Computed values

With r2SCAN+rVV10//rev-vdW-DF2, we obtain for *WOCl2 → *WOCl + *Cl on t-WSi2(112) (tetragonal phase, Si-terminated) (remark: this method puts whole depositions too far uphill) a reaction energy with each species adsorbed separately of -1.03 eV. With r2SCAN ΔSCF on r2SCAN+rVV10 geometries, we obtain for a C atom (bonded to 2 F and C, and to Al of the surface) of intact adsorbed hexafluorobutadiene on bare α-Al2O3 (0001) substrate (coverage 0.73 × 10¹⁴ cm⁻²) (remark: not checked against measurements) a C 1s binding energy shift relative to C bonded to 2 F and C in gas-phase C4F6 of -3.08 eV, an initial-state C 1s CLS vs. C with 2 F and one C as nearest neighbors in C4F6 vapor of -2.31 eV and a relaxation contribution to the C 1s chemical shift, referenced to carbon bonded to 2 F and one C in the free C4F6 molecule of -0.77 eV. With r²SCAN, we obtain for an O atom (bonded to 1 In, 1 Ga and 1 Zn; to 1 In, 2 Ga and 1 Zn without the defect; 3.63 Å from the defect) at interstitial H (charge +1; as a hydroxyl; nearest metals Zn at 2.5 Å, Ga at 2.5 Å, In at 2.6 Å, Zn at 2.6 Å and In at 2.9 Å) in amorphous InGaZnO4 (remark: not checked against measurements; a learned potential made the glass; includes a lasting rearrangement of the glass; without the cell's charged background, about 0.2 eV higher per unit of positive charge; with the core hole its sign may differ) an initial-state contribution to the O 1s binding energy shift from the average over O atoms in the defect-free film of -0.47 eV and a ΔEB(O 1s, initial state) with respect to the same site in the defect-free cell of -0.22 eV. Calculations on O on the Te site (OTe) in alpha-diarsenic tritelluride in C2/m, monoclinic (at the 4i position with 3 As nearest neighbours at 2.82 Å on average) with r2SCAN+rVV10 yield a Bader charge of the O atom in charge state 0 of -1.10 e and a Bader charge of the O atom in charge state -2 of -1.11 e. Calculations on the reaction RuO4 → RuO3* + O* on (2×2) oxygen-covered Ru(0001) surface (¼ ML in threefold hcp sites) (1.01 nm² periodic slab model) with rev-vdW-DF2//r2SCAN+rVV10 (remark: not checked against measurements) yield a ΔEr for forming the adsorbed products from the non-interacting reactants of -2.96 eV. With DFT-LDA, we obtain for AlN (wurtzite), Lu content 8.33% of cation sites ((0001) epitaxial film, biaxial strain of +1%, alloy modelled by one Al44Lu4N48 SQS, spatially uniform P reversal passing through hexagonal BN-like layers) (remark: not checked against measurements) a barrier height for polarization switching of 293.9 meV per formula unit, an energy offset of the reversed-polarization state from the starting state, without dopant migration of 0.2 meV per formula unit and a spontaneous polarisation along c, taken as half the switched charge of 123.6 μC/cm2. Calculations on the gas-phase reaction GaH2(CF3) → GaH + CHF3 with PBE0-D3(BJ) (remark: not checked against measurements) yield a Δ‡H at 298 K (one step) of 237.1 kJ/mol and an entropy of activation at 298 K and 1 bar (one step) of 8 J/(mol K). With harmonic transition-state theory on r2SCAN+rVV10//rev-vdW-DF2, we obtain for Co(PF3)4* dissociation into Co(PF3)3* and PF3* on the Co/Si-terminated CoSi(100) surface (remark: the same calculation in rev-vdW-DF2 missed its lab check on barriers; the path may rise further; only an estimate, as no saddle converged; the slab's lower magnetic state isn't used) a lg(k_fwd/s⁻¹) at 200 °C of 10.0, a lg(k_fwd/s⁻¹) at 300 °C of 10.2, a lg(k_fwd/s⁻¹) at 400 °C of 10.4 and a log₁₀(k_−1/s⁻¹), reverse step, per site with θ = 1 for each reacting adsorbate, T = 300 °C of -13.7. With HSE06-D3(BJ)//r2SCAN+rVV10, we obtain for tetrakis(tert-butoxo)hafnium adsorbed on a full inhibitor layer of butylphosphonic acid (bound by BuPO3H2 + OH* → PC4H10O3* + H2O; 3.3 per nm²), less one molecule per cell, on amorphous HfO2 film surface with an areal OH density of 6.7/nm² (1.19 nm² periodic slab model) (remark: not checked against measurements; crowded by its periodic images; one patch of a glass that a learned potential made) a molecular E_ads, negative for exothermic adsorption of -1.32 eV. Calculations on Hf0.5Zr0.5O2 with the monoclinic P21/c structure, In acceptors on 12.5% of the cation sublattice, O-site vacancies (3.12%) providing charge compensation (stress-free, Hf14Zr14In4O62 SQS supercell, one configuration) with DFT-LDA (remark: not checked against measurements) yield a theoretical band gap Eg (counting any defect levels) of 3.5 eV. With HSE06-D3(BJ)//r2SCAN+rVV10, we obtain for the reaction O-Mo(NtBu)2(NMe2)* → O-Mo(NtBu)(NMe2)(NH)* + Me2C=CH2 (alkene elimination; following O-H* + Mo(NtBu)2(NMe2)2 → O-Mo(NtBu)2(NMe2)* + HNMe2; the grafted Mo is bonded to one O of the surface) on low-cristobalite SiO2(101) with 4.9 single silanol groups per square nanometre (1.63 nm² simulation cell) (remark: not checked against measurements; a lower path may exist) an activation energy from an intermediate of 2.36 eV, a reverse reaction barrier measured from an intermediate of 0.80 eV and an overall activation energy, largest rise from any state to a later one, with desorption included of 2.46 eV. Calculations on the gas-phase dissociation Co(SiH3)(CO)⁺ → Co(SiH3) + CO⁺ with ωB97M-V//ωB97X-D3(BJ) (remark: not checked against measurements; spin-contaminated) yield an E_diss at 0 K of 7.83 eV. With HSE, we obtain for A15 Zr3Au in Pm-3n (r2SCAN structure) a Fermi velocity averaged over the Fermi surface of 4.63 ×10⁵ m/s. With PBE0-D3(BJ)//ωB97X-D3(BJ), we obtain for the gas-phase dissociative electron attachment e⁻ + Zr(NEt2) → Zr + NEt2⁻ (remark: not checked against measurements; a ground state's spin is unsure; an atom's spin-orbit lowering may be too small) a thermochemical reaction threshold ΔE(0 K) of 2.88 eV. Calculations on solid Cu(C8H13N2)2 (C8H13N2 has SMILES CN=C(C)C=C1CCC[N-]1) (molecular crystal, space group Pbca, 8 formula units per primitive cell, an ordered model of a disordered crystal) with r2SCAN+rVV10//rev-vdW-DF2 (remark: the same calculation in rev-vdW-DF2 missed its lab check on differences between like compounds) yield a static sublimation energy without vibrational contributions of 151.1 kJ/mol and a sublimation enthalpy at 298 K, estimated as the static lattice energy magnitude minus 2RT of 146.1 kJ/mol. With r2SCAN+SOC + Boltzmann transport with a constant relaxation time, we obtain for LaRu2As2 in I4/mmm, tetragonal (r2SCAN-relaxed structure) (remark: the same calculation in r2SCAN missed its lab check on Hall coefficients for a constant mean free path; so anisotropic that a polycrystal's value can lie far from the mean) a normal Hall coefficient at 295 K (low field along a, negative for n-type conduction) of 2.35 ×10⁻¹⁰ m³/C, a low-field ordinary Hall coefficient RH at 295 K for B ∥ c of -4.90 ×10⁻¹⁰ m³/C and an ordinary RH at 295 K (low-field limit, directional average, negative if electron-like) of -0.069 ×10⁻¹⁰ m³/C. Calculations on Ru-site Cu at the commensurate RuAl(110)/TiN(111) heterointerface, N-terminated on the TiN side (1.64 nm² of interface per solute atom, surface cell ratio 13:21, relative rotation 11.3°, residual TiN strain 1.7% / -1.2%) with GGA-PBEsol (remark: the same calculation in r2SCAN missed its lab check; an idealized interface, with no sites tried inside the TiN) yield a solute-induced change in the work of separation per solute atom in the Rice-Wang model, solute on the TiN side after fracture (negative = embrittling) of 0.55 eV. With optB88-vdW//r2SCAN+rVV10, we obtain for Mo(CO)6 adsorbed on a full inhibitor layer of acetylacetone (enol) (bound by Hacac → C5H7O2* + ½ H2; 2.7 per nm²), less one molecule per cell, on bare W(110) (1.48 nm² cell) (remark: not checked against measurements; the adsorbed molecule has taken so much charge that it has all but reacted) a molecular E_ads, negative for exothermic adsorption of -4.48 eV. Calculations on gaseous NbI2⁻ (quintet, anion of: niobium diiodide) with ωB97M-V//ωB97X-D3(BJ) yield a ΔE_elec(triplet − quintet) of 0.28 eV. With DLPNO-CCSD(T)/CBS//B3LYP-D4 plus ωB97M-V/SMD solvation, we obtain for water-induced Si–Br bond scission in the SiH2(SiH3)–Br cluster model of post-halogen-etch Si in aqueous media (associative mechanism, in pure water, 3 extra water molecules treated explicitly) (remark: this method missed its lab check; rough, as its top isn't a saddle) a ΔG‡ at 25 °C (maximum rise in G from the reactants or any prior minimum) of 26.9 kJ/mol and a log10 of the reaction rate per bond in 1/s from the Eyring equation for pure water at 25 °C of 8.1. With r²SCAN, we obtain for O at the Σ3 symmetric tilt boundary with (112) boundary plane and [1-10] tilt axis in fcc Ir (one impurity atom per 0.72 nm²) (remark: only its sign was checked against measurements) a solute-induced change in the work of separation per solute atom in the Rice-Wang model, lowest-energy site on either fracture surface (negative = embrittling) of -3.78 eV and a change in work of separation per unit area (solute at its most stable site on either fracture surface) of -0.84 J m-2. With r²SCAN, we obtain for an O atom (bonded to 2 In and 1 Ga; to 3 In and 1 Ga without the defect; 3.64 Å from the defect) at an O vacancy (charge 0; the missing O was bonded to 3 In; nearest metals In at 1.3 Å, In at 1.9 Å, In at 2.6 Å, In at 3.6 Å and Zn at 3.8 Å) in amorphous InGaZnO_x (In/Ga/Zn molar ratio 3/1/2) (remark: not checked against measurements; a learned potential made the glass; with the core hole its sign may differ) an initial-state contribution to the O 1s binding energy shift from the average over O atoms in the defect-free film of -0.10 eV and a ΔEB(O 1s, initial state) with respect to the same site in the defect-free cell of 0.10 eV. With r2SCAN+rVV10, we obtain for La-Nb co-doped m-HfO2 (P21/c), 6.25 cat% La and 6.25 cat% Nb (lattice-matched to the polar phase's (001) plane under -2% biaxial strain, own minimum-energy orientation, cation disorder from a single Hf28La2Nb2O64 SQS) (remark: not checked against measurements) a theoretical band gap Eg (counting any defect levels) of 3.5 eV. Calculations on Al(CH2CHCH2)Cl2(a) → Al(CH2CHCH2)Cl(a) + Cl(a) on CoAl(110)-Al/Co with RPBE//rev-vdW-DF2 (remark: this method puts whole depositions too far uphill) yield a reaction energy with each species adsorbed separately of -0.08 eV. Calculations on L12 Al3Lu (r2SCAN-relaxed structure) with LAK + Boltzmann transport with a constant mean free path (remark: the same calculation in r2SCAN missed its lab check) yield a normal Hall coefficient at 295 K (low field, negative for n-type conduction) of -0.579 ×10⁻¹⁰ m³/C. Calculations on an isolated pair of neutral Al and Hg atoms (lowest electronic state found, relative to the separate atoms) with scalar-relativistic ωB97M-V (remark: not checked against measurements) yield an interaction potential at an internuclear distance of 0.25 Å of 9759.2 eV, an interaction potential at an internuclear distance of 0.3 Å of 6261.5 eV, an interaction potential at an internuclear distance of 0.35 Å of 4223.7 eV, an interaction potential at an internuclear distance of 0.4 Å of 2951.5 eV, an interaction potential at an internuclear distance of 0.45 Å of 2107.7 eV and an interaction potential at an internuclear distance of 0.5 Å of 1531.2 eV. With RPBE on rescaled PBEsol geometries, we obtain for the densely packed step exposing a triangular microfacet (step B) on the (111) facet of Al (aluminium) in Fm-3m, cubic (non-reconstructed (775) vicinal slab, 1 ML step height, 15.6 Å terrace width) (remark: the same calculation in r2SCAN+rVV10 missed its lab check) a step formation energy E_step per unit cell along the step of 218 meV and a step energy per unit length of 75.9 meV/Å. Calculations on interstitial H in h-BN in P63/mmc (at the measured lattice, charge -1, C3v symmetry) with r²SCAN yield a bond length r(H–B) in the defect centre of 1.206 Å and a total spin magnetic moment of 0 μB. With r2SCAN+rVV10, we obtain for the reaction In(CH3)3(g) → In(CH3)2* + CH3* (dissociative adsorption; In(CH3)2 goes to the N atom and CH3 to the Ga atom) at two bonded surface atoms (bare Ga and bare N) on unpassivated clean GaN(10-10) surface (1.32 nm² simulation cell) (remark: this method missed its lab check on barriers; no saddle was found; the barrier from the intact adsorbed state is unknown) an Ea (relative to the path's starting point) of 0.00 eV. Calculations on gaseous AlMeCl2 (name: dichloro(methyl)aluminium) with PBE0-D3(BJ)//ωB97X-D3(BJ) yield a VIE of 10.89 eV and an adiabatic IE of 10.10 eV. With B2GP-PLYP-D3(BJ)//ωB97X-D3(BJ), we obtain for gaseous c-C4H3F5 (name: 1,1,2,2,3-pentafluorocyclobutane) (remark: not checked against measurements; the ion is at best metastable) an adiabatic EA with a considerably stretched optimized anion of -0.38 eV and a vertical detachment energy of the anion (strongly elongated geometry) of 2.74 eV. With optB88-vdW//rev-vdW-DF2, we obtain for the reaction AlCl2F* → AlCl2* + F* on Al-terminated γ-TiAl(110) (remark: this method puts whole depositions too far uphill) a reaction energy with each species adsorbed separately of 0.41 eV.